Calculated properties

1. LiInS2 [I4_1/amd]: MPB, on r2SCAN with the gap of HSE06 (remark: the shortest wavelength that was tried) short-wavelength limit of anomalous group-velocity dispersion in a waveguide 742 nm
2. GaSiAsSe [C2/m]: vdW-DF3-opt2 atomic volume 23.7 Å3/atom
3. MgGeSe2 [R-3m]: DFT-r2SCAN E_f -0.75 eV per atom
4. Li4Al3Ti3Nb5O25 [Cm]: DFT-r2SCAN magnetic moment per atom 0.00 μB per atom
5. FeCo4Ir [P4/mmm]: r2SCAN, at 300 K with vibrations V(300 K) from r2SCAN with phonon contributions 11.92 Å3/atom
6. Ca3Ge2Cl12 [C2/m]: r2SCAN+rVV10 K_0 12 GPa
7. Ni5AlTe2 [I4/mmm], (001) slab: r2SCAN+rVV10 vacuum work function 4.43 eV
8. Mg3P2 [Ia-3]: DD-r2SCANH calculated electronic band gap 2.68 eV; vs experiment: band gap 1.6 eV (approximate value)
9. AgAuGa2Te4 [I-42m]: r2SCAN+rVV10 atomic volume 29.9 Å3/atom
10. Na2YO2F [P-3m1]: DFT-r2SCAN magnetic moment per atom 0.00 μB per atom
11. PrRe2SiC [Cmcm]: r2SCAN, with independent particles optical constant k of the film at 365 nm 2.41, n_film(365 nm) 2.72
12. TiTa17C9 [R3m]: DFT-r2SCAN crystallographic density D_x 14.45 g/cm3, E_coh per atom 8.43 eV per atom, D(E_F) 0.171 per eV per atom
13. K2HfTe2Cl [P-3m1]: DFT-PBEsol atomic volume 29.7 Å3/atom
14. Mn3Fe3GaSiB [P-6]: DFT-r2SCAN crystallographic density D_x 6.99 g/cm3, E_hull (compound itself excluded from the hull) 39 meV atom⁻¹, E_coh per atom 4.40 eV per atom, D(E_F) 0.53 per eV per atom
15. spinel MnCr2S4, (311) slab: DFT-r2SCAN valence band maximum below the vacuum level 5.48 eV
16. Hf3TaNi2 [Fd-3m]: DFT-r2SCAN atomic volume 17.3 Å3/atom
17. CsCo2As2 [Amm2]: DFT-r2SCAN E_f -0.31 eV per atom
18. GeAs2Te4 [C2/m], (001) slab: r2SCAN+rVV10 surface formation energy 0.23 J m⁻²
19. BaSr6PbBe4Ti7O26 [Cm]: DFT-HSE06 calculated direct band gap 3.51 eV, calculated band gap in the presence of spin-orbit coupling 3.21 eV
20. InSn2Te2Se [Imm2], (101) slab: DFT-r2SCAN surface formation energy 0.15 J m⁻²
21. K2NaTaSe2S2 [Fmm2]: r2SCAN+rVV10 E_f -1.33 eV per atom
22. ZnMnS2 [Pna2_1]: DFT-HSE06 atomic volume 21.1 Å3/atom
23. Mg4SiN4 [Cmcm]: DFT-r2SCAN magnetic moment per atom 0.00 μB per atom
24. AgAuInAlTe4 [I-4], temperature: 300, bands: hse06, carriers: electrons, doping: 19: r2SCAN's bands fitted to HSE06's (with spin-orbit coupling) HSE06 band gap of the underlying bands, including spin–orbit coupling 1.03 eV